Computed values

[rev-vdW-DF2] (111) face of bare silver, ordered monolayer of the thiol C18H38S (R-SH → RS* + ½ H2, R = octadecyl), 5.56 molecules/nm², 2 per cell (remark: not checked against measurements; without the metal adatoms that real thiolates bind): reaction energy per molecule (from the uncoated surface and the gas, negative if favourable) = -2.16 eV, reaction energy per area (from the uncoated surface and the gas, negative if favourable) = -12.0 eV/nm²
[r²SCAN+rVV10 on rev-vdW-DF2 geometries] hydroxyl-terminated α-Al2O3(0001) (bridging OH, 15.3 nm⁻²), ordered monolayer of the aminosilane C6H17NSi (O-H* + R-SiMe2(NMe2) → O-SiMe2R* + HNMe2, R = ethyl), 3.41 molecules/nm², 2 per cell (remark: not checked against measurements): reaction energy per molecule (from the uncoated surface and the gas, negative if favourable) = 0.11 eV
[BEEF-vdW on rev-vdW-DF2 geometries] pristine anatase TiO2(101), ordered monolayer of the phosphonic acid C8H19O3P (R-PO(OH)2 → RPO3H* + H*, R = octyl, H* on a surface anion), 5.17 molecules/nm², 2 per cell (remark: not checked against measurements; protons moved, so the layer isn't quite the equation's product): reaction energy per molecule (from the uncoated surface and the gas, negative if favourable) = -1.73 eV
[r²SCAN+rVV10 on rev-vdW-DF2 geometries] (100) face of bare copper, ordered monolayer of the amine C8H19N (R-NH2 → RNH2*, R = octyl), 3.94 molecules/nm², 1 per cell (remark: not checked against measurements): reaction energy per molecule (from the uncoated surface and the gas, negative if favourable) = -1.47 eV, work function of the uncoated surface = 4.66 eV